Calculated properties

crystal  system  theory  remark  ⁶⁷Zn C_Q [MHz]  quadrupolar asymmetry parameter ηQ
a-InGaZnO4 (low density, 5.24 g/cc)  Zn atom (bonded to 4 O; 2.62 Å from the defect) at an O vacancy holding one H (charge +1; as H on metal; the missing O was bonded to 2 Ga and 1 Zn; nearest metals Ga at 1.8 Å, Ga at 1.9 Å, Zn at 2.6 Å, Zn at 3.0 Å and Zn at 3.2 Å)  r2SCAN  such values missed their lab check; a learned potential made the glass  -37.9  0.76